Simulation summary

r²SCAN+U and HSE06 gives Ga2CrSbO8 [Cmmm] an electronic permittivity of 5.91, an ionic permittivity of 42.7, a refractive index of 2.43, a birefringence of 0.503, a reflectance below the gap of 0.174 and an electronic polarisability of 18.1 Å³ per formula unit.
HSE06 predicts that CsNiPO4·6H2O [F-43m] has an electronic permittivity of 2.27, a refractive index of 1.51, a birefringence of 0.000, a reflectance below the gap of 0.041 and an electronic polarisability of 17.8 Å³ per formula unit.
r²SCAN+U and HSE06 predicts that NbTiF6 [I4/mmm] (remark: has imaginary modes) has an electronic permittivity of 2.82, an ionic permittivity of 2.96, a refractive index of 1.68, a birefringence of 0.124, a reflectance below the gap of 0.064 and an electronic polarisability of 12.0 Å³ per formula unit.
r²SCAN and r²SCAN+rVV10 predicts that Sc2GeSe4 [Fd-3m] has an electronic permittivity of 13.2, an ionic permittivity of 8.21, a refractive index of 3.63, a birefringence of 0.000, a reflectance below the gap of 0.323 and an electronic polarisability of 34.1 Å³ per formula unit.
r²SCAN predicts that NASICON-type MgTi4P6O24 has an electronic permittivity of 3.56, an ionic permittivity of 8.74, a refractive index of 1.89, a birefringence of 0.061, a reflectance below the gap of 0.094 and an electronic polarisability of 48.0 Å³ per formula unit.
HSE06 predicts that AgLaBaTe3 [P2_1/m] has an electronic permittivity of 6.84, a refractive index of 2.61, a birefringence of 0.162, a reflectance below the gap of 0.200 and an electronic polarisability of 33.7 Å³ per formula unit.
HSE06 gives RhCaSr3O6 [R-3c] an electronic permittivity of 4.32, a refractive index of 2.08, a birefringence of 0.041, a reflectance below the gap of 0.123 and an electronic polarisability of 19.5 Å³ per formula unit.
r²SCAN gives CaBPO5 [P3121] (remark: has imaginary modes) an electronic permittivity of 2.79, a refractive index of 1.67, a birefringence of 0.011, a reflectance below the gap of 0.063, an electronic polarisability of 7.59 Å³ per formula unit and a highest polar longitudinal frequency of 1278 cm-1.
r²SCAN+U and HSE06 gives VMgBaF6 [P-31c] an electronic permittivity of 2.07, an ionic permittivity of 4.38, a refractive index of 1.44, a birefringence of 0.004, a reflectance below the gap of 0.032 and an electronic polarisability of 8.83 Å³ per formula unit.
HSE06 predicts that K2TiS3 [C2/c] has an electronic permittivity of 4.46, a refractive index of 2.11, a birefringence of 0.514, a reflectance below the gap of 0.128 and an electronic polarisability of 19.9 Å³ per formula unit.
r²SCAN predicts that Bi2LaO4I [P4/mmm] has an electronic permittivity of 6.08, an ionic permittivity of 28.1, a refractive index of 2.47, a birefringence of 0.251, a reflectance below the gap of 0.179 and an electronic polarisability of 23.6 Å³ per formula unit.
r²SCAN gives V3Mg4NaO12 [I-42d] an electronic permittivity of 3.46, an ionic permittivity of 5.27, a refractive index of 1.86, a birefringence of 0.072, a reflectance below the gap of 0.090 and an electronic polarisability of 24.3 Å³ per formula unit.
HSE06 gives ZrMgSe2 [P6_3/mmc] an electronic permittivity of 14.0, a refractive index of 3.74, a birefringence of 1.077, a reflectance below the gap of 0.334 and an electronic polarisability of 15.7 Å³ per formula unit.
r²SCAN+U and HSE06 gives VZnO3 [P-1] an electronic permittivity of 4.97, an ionic permittivity of 15.7, a refractive index of 2.23, a birefringence of 0.315, a reflectance below the gap of 0.145 and an electronic polarisability of 7.05 Å³ per formula unit.
r²SCAN gives Mg2Se3O8 [C2/c] an electronic permittivity of 3.12, a refractive index of 1.77, a birefringence of 0.289, a reflectance below the gap of 0.077, an electronic polarisability of 18.6 Å³ per formula unit and a highest polar longitudinal frequency of 878 cm-1.
r²SCAN and r²SCAN+rVV10 gives Cd2Ba2As3 [C2/m] an electronic permittivity of 11.6, an ionic permittivity of 8.15, a refractive index of 3.40, a birefringence of 0.303, a reflectance below the gap of 0.298 and an electronic polarisability of 37.3 Å³ per formula unit.